DFT results

BaCaGe [Pnma], Mg substituting for Ca, 1 in 8
functional: r²SCAN
substitution energy: 0.49 eV

In3Te8Y3Zr [#166], As incorporated on the Te sublattice (6-fold site), 12.5% As-doped
functional: r²SCAN
lattice constant a: 8.594 Å
lattice constant c: 23.05 Å
mean distance from the doped site to its 6 nearest neighbours: 2.979 Å
change in volume per atom: -6.165 %

Co2CsS2 [#139]
functional: HSE06
calculated band gap: 0.00 eV

Ge3La2Pd4Si [#115], neutral La vacancy defect, 30 atoms per supercell
functional: optB88-vdW
density of states within about 0.4 eV of the Fermi level: 0.520 states/eV per atom

Pd5Cu2Sb [Fmmm], neutral Pd vacancy (site 1 of 3), 32-atom cell, from the pure elements
functional: SevenNet-l3i5 (machine-learned potential)
defect formation energy: 1.18 eV

Se2Y3 [#167]
functional: PBEsol
energy of formation: -1.39 eV per atom

Ag4BiSb [#216], Ge incorporated on the Bi sublattice, 1 of 4 replaced
functional: optB88-vdW
density of states within about 0.4 eV of the Fermi level: 0.402 states/eV per atom

CaCu3Se3 [R-3]
functional: r²SCAN
lattice constant a: 6.906 Å
lattice constant c: 20.58 Å